{"compound": "B2 Hf3 Ni2 Os3", "space_group": "P2/m", "method": "r²SCAN", "formation energy [eV atom⁻¹]": -0.6}
{"compound": "Fe1 I4 K1", "space_group": "I4₁/a", "method": "r2SCAN+U", "formation energy [eV atom⁻¹]": -0.7}
{"compound": "Co1 H5 Zr2", "space_group": "I4cm", "method": "GGA-PBE", "formation energy [eV atom⁻¹]": -0.4}
{"compound": "Ag1 Tb2 Tl1", "space_group": "P4/mmm", "method": "r²SCAN", "formation energy [eV atom⁻¹]": -0.4}
{"compound": "B6 Eu1 Nb1 V1", "space_group": "P6mm", "method": "r²SCAN", "formation energy [eV atom⁻¹]": -0.6}
{"compound": "Eu1 Ga6 Sr2", "space_group": "P6/mmm", "method": "r²SCAN", "formation energy [eV atom⁻¹]": -0.6}
{"compound": "Al(OH)F₂·H₂O", "space_group": "Cm", "method": "r2SCAN+rVV10", "formation energy [eV atom⁻¹]": -2.3}
{"compound": "Tl2NiPdF6", "space_group": "P4/mmm", "method": "r2SCAN+U", "formation energy [eV atom⁻¹]": -1.9}